First-principles data

We ran HSE06 ΔSCF on an O atom (bonded to 1 Si at 1.60 Å and 1 Zr at 2.06 Å with an angle of 103°; 2.6 Å from the defect's centre; 0.9 Å into the amorphous SiO2 from the interface) at interstitial H (charge -1; 1.1 Å into the orthorhombic Hf0.5Zr0.5O2 from the interface) in a stack of interface model of orthorhombic Hf0.5Zr0.5O2(100) on a-SiO2 (remark: atoms' shifts narrowly missed their lab check; one small model of the interface; the alloy is an ordered stand-in; includes this model's interface dipole) and found that its core-level O 1s binding-energy shift (relative to the mean line inside the orthorhombic Hf0.5Zr0.5O2 without the defect) is -0.69 eV.
When an O atom (neighbours Ga at 1.85 Å (which has 4 O), Zn at 1.96 Å (4 O), In at 2.04 Å (5 O)) in InGaZnO4 in a low-density amorphous state at 4.75 g/cm³ (non-defective cell, melt-quench realization 4) is calculated with r2SCAN ΔSCF (remark: not checked against measurements; a learned potential made the glass), the core-level O 1s binding-energy shift (relative to its element's mean in the defect-free film) is -0.46 eV.
We ran r2SCAN ΔSCF on r2SCAN+rVV10 geometries on an O atom (in C2H8HfInO3; bonded to H, Hf and In) of the adsorbed product of the step Hf-O-H* + InMe3 → Hf-O-InMe2* + CH4 (earlier: HfCl4 binds at O-H and loses Cl as HCl, then H2O replaces the grafted group's Cl with OH, releasing HCl (three times)) on α-cristobalite SiO2(101) with 4.9 single silanols per nm² (coverage 0.61 per nm²) (remark: not checked against measurements; the product may have lower forms) and found that its core-level O 1s binding-energy shift (relative to O bonded to 2 H in gaseous H2O) is -1.79 eV, its initial-state part of the O 1s shift (relative to O bonded to 2 H in gaseous H2O) is 0.77 eV and its final-state (screening) part of the O 1s shift (relative to O bonded to 2 H in gaseous H2O) is -2.56 eV.
When a vacancy of O in Si2N2O (space group Cmc21) (charge -2, atom: O with 2 Si at 1.63 to 1.67 Å, 3.6 Å from the defect) is calculated with HSE06 ΔSCF on r2SCAN geometries (remark: such values missed their lab check), the core-level O 1s binding-energy shift (relative to the perfect crystal) is -2.04 eV.